Computed values

r²SCAN+rVV10 gives the (120) KAg2TaSe4 surface [Ama2] a surface energy of 0.19 J/m2.
r2SCAN gives the (310) Cr4Al surface [I4/m] a surface energy of 2.55 J/m2.
r2SCAN predicts that the (116) ThCu2Ge2 surface [I4/mmm] has a surface energy of 1.19 J/m2.
r2SCAN gives the (0001) surface of β-DyAl3 [R-3m] a surface energy of 1.38 J/m2.
r2SCAN predicts that the (001) Ti2Be2Ga surface [P4/mbm] has a surface energy of 2.48 J/m2.
r2SCAN predicts that the (31-1) surface of La2NbO5 [C2/m] has a surface energy of 0.89 J/m2.
r2SCAN gives the (101) HoRh3As2 surface [C2/m] a surface energy of 1.52 J/m2.
r2SCAN predicts that the (30-31) ScMgIn surface [P-62m] has a surface energy of 1.16 J/m2.